First-principles data

Compound & Symmetry & Method & Remark & Debye characteristic temperature from elastic data [K] \\
\hline
Hf$_{2}$GaN & R3m, rhombohedral & DFT (PBEsol) & - & 402.4 \\
VW3Pd2 & P4mm & PET-OMat-S (machine-learned potential) & - & 257.8 \\
SnGe$_{3}$STe$_{2}$Se & P1, triclinic & SevenNet-l3i5 (machine-learned potential) & - & 167.9 \\
Rh$_{4}$As$_{4}$TeSe$_{3}$ & R3, rhombohedral & hybrid DFT (HSE06) & - & 425.0 \\
Cd$_{4}$ZnSe$_{5}$ & R3m, rhombohedral & DFT (PBEsol) & - & 193.7 \\
V$_{5}$Mo$_{2}$ & C2/m, monoclinic & DFT (PBEsol) & - & 354.8 \\
Cs$_{2}$MgSn & Cmcm, orthorhombic & PET-OMat-S (machine-learned potential) & - & 103.4 \\
HfTiS$_{4}$ & Imma, orthorhombic & DFT (PBEsol) & - & 306.3 \\
Sr$_{2}$PoS & P4/mmm, tetragonal & rev-vdW-DF2 & - & 228.1 \\
Rb$_{2}$K$_{2}$Mg$_{4}$Bi$_{3}$Sb & I4mm, tetragonal & DFT (r2SCAN) & - & 178.0 \\
InGa$_{2}$PSb$_{2}$ & Cm, monoclinic & PET-OMAD-S (machine-learned potential) & - & 240.4 \\
MgZn$_{5}$Se$_{4}$Te$_{2}$ & P31m, trigonal & DFT (PBEsol) & - & 243.2 \\
Ga3PAsSb & Cmc21 & SevenNet-0 (machine-learned potential) & - & 243.7 \\
MgSc$_{6}$Sn & P-6m2, hexagonal & DFT (PBEsol) & - & 367.8 \\
Ru$_{2}$RhPt & P4mm, tetragonal & DFT (PBEsol) & - & 478.9 \\
HgIn$_{2}$PbBr$_{4}$ & C2/m, monoclinic & DFT-LDA & doubtful: it relaxed to a cell whose proportions differ from the given one's by over 8% & 131.1 \\
CsRbScAgF$_{6}$ & R3, rhombohedral & DFT (r2SCAN) & - & 236.5 \\
W2CoNi2Si4 & Imm2 & DFT (r2SCAN) & - & 414.1 \\
RuPb$_{2}$ & I4/mcm, tetragonal & HISS & - & 221.8 \\
Ru2CoNi2Al5 & P4/mmm & DFT (PBEsol) & - & 560.3 \\
Pd$_{3}$Se$_{4}$ & C2/m, monoclinic & DFT (PBEsol) & - & 228.5 \\
Si$_{2}$SO$_{3}$ & C2, monoclinic & MACE-MPA-0 (machine-learned potential) & - & 466.9 \\
Mg3HfTi2N6 & C2/m & DFT (r2SCAN) & - & 795.0 \\
Ca4Ga8SnGe3 & I4/mmm & PET-MAD-S 1.6 (machine-learned potential) & - & 276.6 \\